Simulation summary

| Crystal | Space group | Theory | Wavelength of the reflectance dip [nm] | Reflectance at the dip [%] |
|---|---|---|---|---|
| Rh-Ir-Al compound Rh2IrAl | I4/mmm | r2SCAN meta-GGA | 460 | 59 |
| La-Pd-Al compound La2PdAl3 | P6_3/mmc | r2SCAN meta-GGA | 740 | 58 |
| Sc6Ru5Ge | Immm | r2SCAN meta-GGA | 450 | 40 |
| Ca-Cu-Ag compound Ca4CuAg3 | Pmm2 | r2SCAN meta-GGA | 720 | 66 |
| Sc3Hf4ZrN8 (scandium hafnium zirconium nitride) | R-3m | r2SCAN meta-GGA | 440 | 1 |
| diuranium trinitride | P-3m1 | r2SCAN meta-GGA | 660 | 26 |
| LaGaP (lanthanum gallium phosphide) | C2/m | r²SCAN+rVV10 | 610 | 26 |
| YTe3 | Cmcm | r²SCAN+rVV10 | 480 | 28 |